{"compound": "Sc2CaSnO6", "space_group": "R3, #146", "method": "DFT-r2SCAN", "unit-cell parameter a [angstrom]": 5.447, "unit-cell parameter c [angstrom]": 14.52, "volumetric mass density [g/cm3]": 4.604, "avg. NN distance rNN [angstrom]": 2.074}
{"compound": "InGa2Sn", "space_group": "P4/mmm, #123", "method": "DFT-HSE06", "remark": "without LO-TO splitting", "highest phonon wavenumber at q = 0 (without LO–TO splitting) [cm-1]": 125}
{"compound": "ZrCu2Pb2", "space_group": "I4/mmm, #139", "system": "on the lattice of ZrCu2Ge2", "method": "WC", "near-Fermi-level density of states (DOS, window half-width ≈ 0.2 eV) [states/eV per atom]": 0.361}
{"compound": "BaPt2In2", "space_group": "I4/mmm, #139", "system": "at 3 GPa", "method": "MACE-MPA-0 (machine-learned potential)", "lowest zone-center optical phonon frequency (negative if imaginary) [cm-1]": 68.22}
{"compound": "NaCl-type tin antimonide", "method": "DFT-PBEsol", "near-Fermi-level density of states (DOS, window half-width ≈ 0.2 eV) [states/eV per atom]": 0.444, "⟨vF⟩ [10⁵ m/s]": 13.61}
{"compound": "CsPd2H", "space_group": "Fd-3m, #227", "method": "DFT-PBEsol", "remark": "doubtful", "static k value": 13.7}
{"compound": "C5N4", "space_group": "R3c, #161", "method": "PBEsol+D3(BJ)", "remark": "without LO-TO splitting", "highest phonon wavenumber at q = 0 (without LO–TO splitting) [cm-1]": 2293}
{"compound": "Sn4SiGe3", "space_group": "Cm", "system": "-0.5% uniaxial strain along [001]", "method": "DFT-PBEsol", "lowest zone-center optical phonon frequency (negative if imaginary) [cm-1]": 36.53}